First-principles data

Formula & Symmetry & Theory & Formation energy [eV per atom] \\
\hline
orthorhombic Nb$_{2}$Cu & Fmmm, no. 69 & HSE06 & 0.05 \\
trigonal ZnSiN$_{2}$ & P3m1, no. 156 & PBEsol & -0.61 \\